First-principles data

Crystal; Space group; Functional; Volume [Å³ per atom]
Ga2B2N3As; Imm2; rev-vdW-DF2; 11.9